First-principles data

[PBE0-D3(BJ)/SMD//B3LYP-D4] Si-N bond breaking in silicon nitride (modeled by the cluster Si(OH)3-NHSiH3) by an aqueous etchant of HF plus H3PO4, microsolvated by 3 additional H2O, c(preassociated etchant) = 1 mol/L, associative path (remark: this method missed its lab check; in ωB97M-V/SMD it lies below a neighboring minimum, so is no barrier from that side): Gibbs energy of the Si–N cleavage transition state (TS2) at 25 °C measured from the reactants at infinite separation = -4.0 kJ mol⁻¹
[LC-ωPBE-D3(BJ)/SMD//B3LYP-D4] acid hydrolysis of the Si–N bond in the silicon nitride cluster model Si(NHSiH3)2(NH2)-NH2 by H3O⁺ in aqueous solution, 3 added explicit waters, c(etchant) = 1 mol/L, along the associative path (remark: this method missed its lab check; in ωB97M-V/SMD it lies below a neighboring minimum, so is no barrier from that side): relative free energy of the second transition structure (H transfer) at 25 °C, with the sum of the isolated reactants set to zero = -9.2 kJ mol⁻¹
[PBE0-D3(BJ)/SMD//B3LYP-D4] In-P bond breaking by H2O in the water-solvated In(OH)2(H2O)-PH2 cluster model of InP, pure-water hydrolysis, 4 explicit water molecules added (remark: this method missed its lab check; no saddle was found, so a constrained structure stands in for it; includes the metal's uptake of water; the metal may hold too few waters): Gibbs energy of the In–P cleavage transition state (TS2) at 25 °C measured from the reactants at infinite separation = 106.7 kJ mol⁻¹
[PBE0-D3(BJ)/SMD//B3LYP-D4] aqueous cleavage of the Si-O bond of Si(OH)2-O in the ring Si(OH)2O(SiH2O)2 (a cluster model of strained SiO2) by water, neat H₂O, associative path, 3 added explicit H₂O (remark: this method missed its lab check; in ωB97M-V/SMD it lies below a neighboring minimum, so is no barrier from that side): Gibbs free energy of TS2 (2 H transfers) relative to the separated reactants at 25 °C = 71.4 kJ mol⁻¹, Gibbs free energy change from the isolated reactants to the third transition state (coupled Si-O cleavage and H transfer) at 25 °C = 75.5 kJ mol⁻¹
[PBE0-D3(BJ)/SMD//B3LYP-D4] the aqueous cleavage of the Si-Ge bond of Si(GeH3)(OH)2-GeH3 (a cluster model of SiGe) by acid hydrolysis with H3O⁺, 3 further explicit waters, etchant at 1 mol/L, direct path with no adduct (remark: this method missed its lab check; in ωB97M-V/SMD it lies below a neighboring minimum, so is no barrier from that side; probably too high, as the hydronium must stay beside the bond): Gibbs free energy of TS2 (2 H transfers) relative to the separated reactants at 25 °C = 95.9 kJ mol⁻¹
[r2SCAN-D4/SMD//B3LYP-D4] Si-O bond breaking by H2O in the water-solvated Si(OSiH3)2(OCH3)-OSiH3 cluster model of SiO2, neat H₂O, associative path, 3 added explicit H₂O (remark: this method missed its lab check; in ωB97M-V/SMD it lies below a neighboring minimum, so is no barrier from that side): relative free energy of the second transition structure (H transfer) at 25 °C, with the sum of the isolated reactants set to zero = 70.1 kJ mol⁻¹, relative Gibbs energy of the third transition state (hydrogen transfer, 25 °C, separated reactants = 0) = 66.6 kJ mol⁻¹, Gibbs free energy change at 25 °C on going from the separated reactants to transition state 4 (breaking of the Si-O bond) = 70.2 kJ mol⁻¹
[ωB97M-V/C-PCM//B3LYP-D4] Si–H bond-breaking reaction of SiH2F-H with water in the aqueous phase, neat H₂O, associative path, 3 added explicit H₂O (remark: this method missed its lab check; in ωB97M-V/SMD it lies below a neighboring minimum, so is no barrier from that side): Gibbs free energy of TS2 (2 H transfers) relative to the separated reactants at 25 °C = 68.2 kJ mol⁻¹
[ωB97M-V/C-PCM//B3LYP-D4] the aqueous cleavage of the Si-N bond of SiF3-NH2 (a cluster model of silicon nitride) by acid hydrolysis with H3O⁺, 3 further explicit waters, etchant at 1 mol/L, associative path (remark: this method missed its lab check; in ωB97M-V/SMD it lies below a neighboring minimum, so is no barrier from that side; probably too high, as the hydronium must stay beside the bond): relative free energy of the second transition structure (H transfer) at 25 °C, with the sum of the isolated reactants set to zero = 38.5 kJ mol⁻¹
[PBE0-D3(BJ)/SMD//B3LYP-D4] aqueous cleavage of the Ge-O bond of Ge(GeH3)3-OGeH3 (a cluster model of germanium's native oxide) by OH⁻, 3 added explicit waters, c(etchant) = 1 mol/L, along the associative path (remark: this method missed its lab check; no saddle was found, so a constrained structure stands in for it): Gibbs energy of the Ge–O cleavage transition state (TS2) at 25 °C measured from the reactants at infinite separation = 37.9 kJ mol⁻¹
[ωB97M-V/SMD//B3LYP-D4] aqueous cleavage of the Si-O bond of SiF3-OB(OH)3⁻ (a cluster model of borosilicate glass) by HF with H3O⁺, microsolvated by 3 additional H2O, c(preassociated etchant) = 1 mol/L, associative path (remark: this method missed its lab check; in ωB97M-V/SMD it lies below a neighboring minimum, so is no barrier from that side): relative free energy of the second transition structure (H transfer) at 25 °C, with the sum of the isolated reactants set to zero = -32.0 kJ mol⁻¹
[PBE0-D3(BJ)/SMD//B3LYP-D4] aqueous cleavage of the Al-O bond of [Al(OH)3-OSi(OH)3]⁻ (a cluster model of a silicate of Al) by HF with H3O⁺, 1 M pre-complexed etchant, +3 explicit H2O, new metal-ligand bond forms first (remark: this method missed its lab check; in ωB97M-V/SMD it lies below a neighboring minimum, so is no barrier from that side; includes the metal's uptake of water; the metal may hold too few waters; forms with a further bridge, which can be much lower, were left out): relative free energy of the second transition structure (H transfer) at 25 °C, with the sum of the isolated reactants set to zero = -51.2 kJ mol⁻¹
[ωB97M-V/SMD//B3LYP-D4] reaction of HF with ScF2(H2O)–OSc(OH)2(H2O) (model compound for Sc2O3) that cleaves the Sc–O linkage in aqueous solution, microsolvated by 3 extra waters, 1 mol/L etchant, metal binds the entering ligand first (remark: this method missed its lab check; in ωB97M-V/SMD it lies below a neighboring minimum, so is no barrier from that side; includes the metal's uptake of water; the metal may hold too few waters; forms with a further bridge, which can be much lower, were left out): Gibbs energy of the Sc–O cleavage transition state (TS2) at 25 °C measured from the reactants at infinite separation = -74.4 kJ mol⁻¹